Formula; Symmetry; System; Method; Remark; Result
gallium antimonide (GaSb); F4̄3m, #216; tensile axis ∥ [210], all other σij = 0; DFT (r2SCAN); on a k-mesh that may miss the band edges; "calculated E_gap (tensile strain = 12.5%) 0.00 eV; calculated E_gap (tensile strain = 15%) 0.00 eV; calculated E_gap (tensile strain = 17.5%) 0.00 eV; calculated E_gap (tensile strain = 20%) 0.00 eV; calculated E_gap (tensile strain = 22.5%) 0.00 eV; calculated E_gap (tensile strain = 25%) 0.00 eV"
a shorted capacitor of polar (Pca21) Hf0.5Zr0.5O2 (001) between Ni(001) electrodes; -; 10 cation planes thick, ordered alloy, fcc Ni strained to fit the film, abrupt single-domain model, polarization counted from cubic fluorite; r²SCAN+rVV10; not checked against measurements; "polarization along the film normal for the mid-film structure at zero electric field, with respect to cubic fluorite 58.0 μC cm⁻²; electric displacement field at the center of the film 59.0 μC cm⁻²; out-of-plane strain at the film centre with respect to bulk constrained to the same in-plane lattice -0.2 %; average out-of-plane polar cation–anion displacement in the bulk 0.29 Å"
β-Si3N4; P63/m; Os on Si's site, charge -1, spin 1/2, about Cs symmetry; r²SCAN on HSE06 geometries; -; "summed spin population Σρ(N) 0.29 electrons; summed spin population Σρ(Os) 0.63 electrons; summed spin population Σρ(Si) 0.08 electrons"
a bilayer of BiTeI (I-Bi-Te from the bottom) on BiTeI (Te-Bi-I from the bottom) sliding from AbC AcB to AbC BaC stacking; -; sites lettered from the bottom, anions in capitals; r²SCAN+rVV10; not checked against measurements; "γDW (shear, Frenkel-Kontorova) 0.450 eV/nm; formation energy of a tensile domain wall within the FK model 0.750 eV/nm; tensile domain wall thickness in the FK model 5.55 nm"
Ti₂CN; I4₁/amd, #141; substitutional Sb on the C site, chemically ordered alloy; RPBE on r²SCAN geometries; not checked against measurements; defect formation energy of dissolved Sb, carbon chemical potential from diamond, Sb from its bulk 8.05 eV
B1 magnesium oxide; -; substitutional Na on the Mg site complexed with substitutional B on the Mg site, charge +1, spin 1/2, about C1 symmetry, nucleus: Mg with 6 O at 2.02 to 2.12 Å, 2.11 Å from the atom with the most spin; DD-PBE0 on HSE06 geometries; the sign means little, as η is near 1; magnesium-25 quadrupole coupling constant eQV_zz/h 3.67 MHz
C-substituted O site in an a-HfO₂ layer stack contacted by TiN(001) electrodes; -; N = 8.6×10¹³ cm⁻², a-HfO₂ site coordinated to 3 Hf, 8.3 Å from the electrode's outermost plane at interface 1; DFT (r2SCAN); one site in one model; "charge state q(EF = EF,electrode) -2 e; number of electrons the electrode gains from the defect, from Bader analysis -0.89; atoms-in-molecules (AIM) net charge on the carbon atom -1.93 e; shortest interatomic distance from the C atom to a bonded neighbor, Hf 2.090 Å"
iridium (Ir); Fm3̄m, #225; substitutional Re on the Ir site at the 1/2⟨110⟩ edge dislocation, b = 1/2⟨110⟩, line direction ⟨112⟩, slip plane (111), defect spacing of 9.4 Å along the line; DFT-PBEsol; -; "Re nearest-neighbour distance at the dislocation core 2.58 Å; Löwdin charge on Re at the dislocation core 0.22 e; separation between the most favourable binding site and the centre of the dislocation core 1.3 Å; percentage excess in Voronoi volume at its preferred site in the pristine core 5.8 %"
aluminum (Al); Fm3̄m, #225; S randomly substituted for Al, defect-to-lattice-site ratio 5.8:100, frozen ions, orientationally averaged; LDA + Kubo-Greenwood on PBEsol geometries; many defects may have changed form on relaxing; "electrical resistivity in the T → 0 limit 21.7 μΩ·cm; concentration-normalised residual resistivity of the defects 3.8 μΩ cm per % of sites"
Si(100)-(2×1):H,NH₂ (one of each per dimer, NH₂ at the same end of every dimer in a row); -; band of the symmetric C-H stretch of CH3 bonded to Si (3 modes per cell) at the reacting site after the step N-H* + SiMe3(NMe2) → N-SiMe3* + HNMe2, 1.2 nm² per periodic cell; rev-vdW-DF2; "not checked against measurements; the product may have lower forms"; infrared intensity I⊥ (per cell, field perpendicular to the surface plane) 2.8 km/mol
diffusion of the interstitial O in bulk fluorite CoSi2; -; -; RPBE; not checked against measurements; migration energy 0.88 eV
zirconium disilicide (ZrSi₂); Cmcm, #63; He interstitial, energetically preferred site, He with 5 neighboring Si; DFT (r2SCAN); -; "shortest helium-silicon distance 2.16 Å; separation of the helium atom from the closest ideal He-neighboring silicon lattice site 1.96 Å"
the reaction Al(EtCp)(CH3)2* → Al(EtCp)(CH3)* + CH3* on Al-terminated NiAl(100); -; -; optB88-vdW//rev-vdW-DF2; "the same calculation in rev-vdW-DF2 missed its lab check; an adsorbate's ring lies on the surface, and has nearly left its metal"; forward barrier Ea,fwd, referenced to the adsorbed reactant 0.48 eV
the aqueous cleavage of the Si-N bond of Si(NHSiH3)(NH2)2-NHSiH3 (a cluster model of silicon nitride) by H2F3⁻; -; 3 further explicit waters, etchant at 1 mol/L, associative path; LC-ωPBE-D3(BJ)/SMD//B3LYP-D4; "this method missed its lab check; the change with temperature is unreliable; probably overstates the barrier, as another protonated group would leave first; ωB97M-V's Si-N barriers are far below those from measured etch rates"; decadic logarithm of the Eyring–Polanyi rate per bond in s⁻¹ at 80 °C with etchant at 1 mol dm⁻³ 6.5
an O vacancy with added 2 F near the interface of amorphous La2O3 on amorphous SiO2; -; 1.8 Å into the amorphous La2O3 from interface 1; DFT (r2SCAN); "one site in one model; a lower electronic state wasn't relaxed; includes a wider rearrangement of the stack; not checked against measurements"; binding energy, positive = bound, referenced to 2 separate F interstitial atoms 5.2 Å into the amorphous La₂O₃, at EF = EC(a-La₂O₃) -0.07 eV
atomic S on the Si-terminated C49-TiSi2(021) surface; -; axes a < c < b, 1.2 S atoms/nm², most stable site; rev-vdW-DF2; the real surface would probably be partly covered by its own adatoms; "ν_min(S) (lowest of 3 modes, fixed host) 182 cm⁻¹; ν_mid(S) (middle of 3 modes, fixed host) 205 cm⁻¹; highest of three vibrational eigenfrequencies with only the S atom free to move 360 cm⁻¹"